DFT results

monoclinic AlNbO4 (#15) was studied in DFT (PBEsol), where its K_0 equals 237 GPa. orthorhombic TiRu2RhAl2 (#65) was studied in DFT (PBEsol), where its K_0 equals 222 GPa. Within PET-MAD-S 1.6 (machine-learned potential), orthorhombic Cu2SnSSe2 (#36) is found to have a K_0 of 64 GPa. monoclinic YAl2GaN4 (#6) was studied in SevenNet-0 (machine-learned potential), where its K_0 equals 149 GPa.